Au6AlGe2 [C2/m, #12] by r2SCAN -> volume per atom 18.2 Å3/atom